Computed values

beryllium arsenide BeAs2 (space group C2/c, #15), at 4 GPa; TM; hole mass (harmonic mean over directions) 0.187 m_e
bismuth niobium oxide BiNbO4 (space group Cmc21, #36), +1% uniaxial strain parallel to [010]; LAK (remark: doubtful: the result may have an error that comes from the set-up or the analysis); mean electron effective mass 1.07 electron masses
AlSBr (space group P3m1, #156); rev-vdW-DF2; energy relative to the P21/m structure 4.89 meV/atom
tin zinc sulfide SnZnS2 (space group P63mc, #186); rev-vdW-DF2; hole mass (harmonic mean over directions) 0.634 m_e
Bi2Si3O9 (space group P63/m, #176); M11; calculated smallest direct gap 10.64 eV
Au-In-Bi compound Au3InBi (space group P3m1, #156), +3% equibiaxial strain in (0001), other strain components zero; OFR2; density of states within about 0.2 eV of the Fermi level 0.345 states/eV per atom; mean in-plane stress, positive in tension 4.780 GPa
Pb2ZnSSe2 (space group Cmc21, #36); AM05; mean electron effective mass 0.27 electron masses
Au-Cu-Hg compound AuCu2Hg (space group I-4m2, #119); DFT (PBEsol); elastic constant C44 31.14 GPa
ordered Cd0.8Mg0.2S0.2Te0.8 (space group Cm, #8); PET-OMAD-S (machine-learned potential); volume 32 Å³ per atom
lithium uranium oxide LiUO3 (space group R-3c, #167); DFT (PBEsol); volume 13 Å³ per atom
ordered Hf0.5Ti0.5RuN (space group Pm, #6); DFT (r2SCAN); density of states within about 0.2 eV of the Fermi level 0.347 states/eV per atom
Ge2MnSe4 (space group C2/m), spins 120° spiral; optB86b-vdW; net magnetic moment 0.0 μB per atom
mercury nitride HgN2 (space group C2/m, #12); DFT (r2SCAN); hole mass (harmonic mean over directions) 0.503 m_e
ordered Ga0.75Al0.25Te0.25Se0.75 (space group P3m1, #156); r²SCANh; calculated band gap 1.5 eV
ZrTiTa2Si4Ge4 (space group Pmm2); MACE-MPA-0 (machine-learned potential); formation energy -0.3 eV per atom
YGe2TaO8 (space group I-4m2, #119); DFT (PBEsol); hole mass (harmonic mean over directions) 2.547 m_e
ordered MgSn0.5Si0.5N2 (space group Ama2, #40); DFT (PBEsol); hole mass (harmonic mean over directions) 1.134 m_e; energy relative to the I-42m order 37.09 meV/atom
titanium copper arsenide TiCu5As (space group P4/mmm, #123); PBEsol+DMFT; largest lasting moment of a d shell in the paramagnet 0.438 μB; largest instantaneous moment of a d shell 1.720 μB; mass enhancement of the quasiparticles 1.222
Na2ZnSiS4 (space group I-4, #82), at 2 GPa; PET-MAD-S 1.6 (machine-learned potential); volume 21 Å³ per atom
ScSbSeTe2, 2D sheet; DFT (r2SCAN); mean in-plane Young's modulus of the sheet 68.19 N/m
CrB-type ScSi (space group Cmcm, #63), +1% (100) biaxial strain; DFT (PBEsol); density of states within about 0.2 eV of the Fermi level 0.542 states/eV per atom; mean Fermi velocity 4.185 10⁵ m/s; energy relative to the unstrained cell 2.551 meV/atom; mean in-plane stress, positive in tension 2.163 GPa
gadolinium indium oxide Gd3In5O12 (space group Ia-3d, #230); DFT (r2SCAN); lowest optical phonon at the zone centre (negative if imaginary) 62.72 cm⁻¹
ordered In0.75Al0.25B2 (space group P6/mmm, #191); DFT (PBEsol); calculated band gap 0.0 eV
ordered In0.25Al0.75Sb0.625As0.375 (space group P3m1, #156); DFT (r2SCAN); volume 28 Å³ per atom
tungsten aluminum oxide WAlO4 (space group C2/m, #12); v2-sregTM (remark: doubtful); hole mass (harmonic mean over directions) 5.345 m_e
Sr-Ca-Bi compound Sr2CaBi2 (space group Cmc21, #36), +3% (001) biaxial strain; DFT (PBEsol); energy relative to the unstrained cell 8.333 meV/atom; mean in-plane stress, positive in tension 1.277 GPa
lead cadmium sulfide PbCdS2 (space group P3m1, #156); DFT (LDA); calculated smallest direct gap 1.687 eV
CaSn3 (space group Pm-3m); DFT (PBEsol) (remark: doubtful); density of states within about 0.2 eV of the Fermi level 0.376 states/eV per atom; mean Fermi velocity 5.224 10⁵ m/s
Au2PbSb (space group P4/mmm); DFT (PBEsol); lowest optical phonon at the zone centre (negative if imaginary) 26.07 cm⁻¹
ZrV2Se4Te2 (space group P3m1), spins alternating (10-10) planes; hybrid DFT (HSE06); calculated band gap 0.0 eV
Co-Cu-Al compound Co4Cu3Al (space group Cm, #8); EAM (force field); volume 12 Å³ per atom
ordered Al2Se2Te0.5S0.5 (space group Pmm2, #25), +3% (100) biaxial strain; mBJ; mean electron effective mass 0.31 electron masses